Computed values

ordered WSe1.75Te0.25 [P3m1], biaxial ε∥ = -1.5%, (0001) plane
functional: PBE+D3(BJ)
lattice constant a: 3.257 Å
lattice constant c: 25.98 Å
density: 9.850 g/cm³
mean distance to the nearest neighbour: 2.545 Å
shortest distance from Te to its first shell of neighbours: 2.703 Å
longest distance from Te to its first shell of neighbours: 2.703 Å

MnCdS2 [C2/m], biaxial ε∥ = +3%, (001) plane
functional: PBE
lattice constant a: 6.721 Å
lattice constant b: 3.863 Å
lattice constant c: 6.140 Å
density: 4.822 g/cm³
mean distance to the nearest neighbour: 2.669 Å
shortest distance from Cd to its first shell of neighbours: 2.775 Å

GaHg2Ni3 [P4/mmm], uniaxial [110] strain of +1.5%
functional: PBE
lattice constant a: 3.008 Å
lattice constant c: 9.783 Å
density: 12.14 g/cm³
mean distance to the nearest neighbour: 2.610 Å
shortest distance from Ga to its first shell of neighbours: 2.488 Å
longest distance from Ga to its first shell of neighbours: 2.515 Å

Sr4RhSbO8 [C2/m]
functional: PBEsol
lattice constant a: 13.08 Å
lattice constant b: 4.002 Å
lattice constant c: 7.915 Å
density: 5.917 g/cm³
mean distance to the nearest neighbour: 2.118 Å
β of the conventional cell: 107.8 °

ZrMgO3 [R-3], at 3 gigapascals
functional: PBEsol
lattice constant a: 5.300 Å
lattice constant c: 13.94 Å
density: 4.803 g/cm³
mean distance to the nearest neighbour: 2.029 Å
mean distance from the Zr site to its 6 nearest neighbours: 2.104 Å

tetragonal scheelite VBiO4 [I41/a]
functional: PBEsol
lattice constant a: 5.112 Å
lattice constant c: 11.57 Å
density: 7.117 g/cm³
mean distance to the nearest neighbour: 1.843 Å
shortest distance from Bi to its first shell of neighbours: 2.422 Å
longest distance from Bi to its first shell of neighbours: 2.459 Å
measured: a = 5.147, c = 11.722 Å (tetragonal scheelite type); VBiO4 (pucherite, Pbcn): density = 6.57 g/cm³

GeBiInTe4 [I-4m2], at 2 GPa
functional: PBE
lattice constant a: 6.090 Å
lattice constant c: 11.85 Å
density: 6.855 g/cm³
mean distance to the nearest neighbour: 2.918 Å
shortest distance from In to its first shell of neighbours: 2.942 Å
longest distance from In to its first shell of neighbours: 3.047 Å

Al3Zr4C6 [P63/mmc]
functional: PBEsol
lattice constant a: 3.332 Å
lattice constant c: 32.82 Å
density: 5.449 g/cm³
mean distance to the nearest neighbour: 2.162 Å
shortest distance from Al to its first shell of neighbours: 1.924 Å
longest distance from Al to its first shell of neighbours: 2.046 Å